Simulation summary

Within r²SCAN, the (110) surface of Ag6O8(SO4) [F-43m] is found to have a γ_surf of 0.32 J/m2.
Experiment gives Tl2O (R-3m) a formation enthalpy of -42.7 kcal/mol (298 K). Within r²SCAN, Tl2O [R-3m] is found to have a formation enthalpy of -0.66 eV atom⁻¹.
K3MoO4 [P21/c] was studied in r²SCAN+U, where its formation enthalpy equals -1.97 eV atom⁻¹.
Cd3Ga2Si2As4S4 [P-4] was studied in r²SCAN, where its ρ equals 4.54 g/cm3, its energy relative to competing phases equals 31 meV atom⁻¹ and its cohesive energy equals 3.29 eV atom⁻¹.
Within r²SCAN, MgZn3GaAsSe4 [R3m] is found to have a modulus of rigidity of 29 GPa and a modulus of elasticity in tension of 75 GPa.
Within r²SCAN+U, Zn6NiO8 [Fm-3m] is found to have a total magnetic moment per atom of 0.00 Bohr magnetons per atom.
MgAl2SiAs4 [I-42m] was studied in HSE06, where its mean atomic volume equals 23.1 Å³/atom.
Within DD-r²SCANH with spin-orbit coupling, GaSiCN [P3m1] is found to have a calculated band gap of 4.52 eV.
Within DD-r²SCANH with spin-orbit coupling, TiWMoO8 [P21] is found to have a calculated band gap of 3.22 eV.
Within r²SCAN with the gap of HSE06, with independent particles, Ag2HgSiO4 [Fmm2] is found to have a 365 nm k value of the film of 0.26 and a film n at 365 nm of 2.13.
Within Meep, on r²SCAN+rVV10 with the gap of HSE06, Li8InGa7Te16 [P-4] (gap: HSE06, wavelength: 248, period: 100, width: 28, height: 150) is found to have an extinction ratio of the wire grid at 248 nm of 54.4 dB and a wire-grid transmittance T at λ = 248 nm of 47 %.
Within r²SCAN+D4, HfSi2As2S2 [P-3m1] is found to have a total magnetic moment per atom of 0.00 Bohr magnetons per atom.
Ti4AlSiN2 [P-6m2] was studied in r²SCAN, where its ρ equals 4.50 g/cm3, its cohesive energy equals 5.87 eV atom⁻¹ and its D(E_F) equals 0.459 per eV per atom.
Na3CaFe2(PO4)3 [R-3c] was studied in r²SCAN+U, with HSE06's ε∞, where its static dielectric constant ε_0 equals 10.2.
Within r²SCAN+U with independent particles and r²SCAN+U's gap, where absorption reaches 1 per μm, SrCu2O3 [Cmmm] (remark: by direct transitions alone, 0.44 eV above the indirect gap) is found to have an E(α = 1 μm⁻¹) of 1.97 eV.
magnesium hexafluorosilicate (MgSiF6) [R-3] (temperature: 300) was studied in Boltzmann equation in r²SCAN, where its r2SCAN direction-averaged lattice thermal conductivity κ_L at 300 K equals 7.8 W/mK, its minimum over directions of the lattice thermal conductivity κ_l at 300 K from r2SCAN Boltzmann transport equals 7.03 W/mK, its anisotropy factor κ_lat(max)/κ_lat(min) at T = 300 K from the BTE with the r2SCAN meta-GGA equals 1.34, its mean relative phonon linewidth at 300 K (BTE, r2SCAN) equals 1.43 % and its r2SCAN BTE coherent share of κ_lat at 300 K equals 3.21 %.
As measured, LiC6 (P6/mmm) has a plasma energy of 5.5 eV (in the basal plane, optical reflectance). lithium-intercalated graphite (LiC6) was studied in r²SCAN, where its minimum over directions of the r2SCAN phonon-limited resistivity ρ at 300 K equals 2.31 micro-ohm cm, its r2SCAN electrical resistivity anisotropy ratio (max/min) equals 7.68, its r2SCAN electron-phonon resistivity at 77 K in the Ziman approximation equals 0.20 micro-ohm cm, its phonon-limited temperature coefficient of resistivity α (r2SCAN, 300 K) equals 0.673 % per K, its Drude momentum relaxation time at T = 300 K calculated with r²SCAN equals 43.2 fs and its r2SCAN plasma frequency equals 5.90 eV.
Within r²SCAN, Fe3CoSi4 [P1] is found to have a compression modulus of 226 GPa.
Within r²SCAN, TlSc4Te7 [P-3m1] is found to have a ρ of 5.62 g/cm3, an energy relative to competing phases of 61 meV atom⁻¹, a cohesive energy of 4.04 eV atom⁻¹ and a D(E_F) of 0.22 per eV per atom.
gallium antimonide (GaSb) was studied in r²SCAN+rVV10, where its total magnetic moment per atom equals 0.00 Bohr magnetons per atom.
ZnGaAsS [R3m] was studied in r²SCAN, where its ε_elec from r2SCAN equals 8.03.
Within PBEsol, Ba3Al6Si2O16 [C2] is found to have a ρ of 3.66 g/cm3 and an energy relative to competing phases of 47 meV atom⁻¹.
Within r²SCAN+U, Ni5O4(SO4) [R-3m] is found to have a maximum atomic magnetic moment μ_max of 1.66 μB, a saturation magnetisation μ_0M_s of 0.00 T and a lowest energy among non-FM spin configurations, referenced to FM of -83.9 meV per magnetic atom.
Within r²SCAN, the (112) surface of ZnGa2SiN4 [I-4] (remark: may be polar) is found to have a γ_surf of 2.59 J/m2.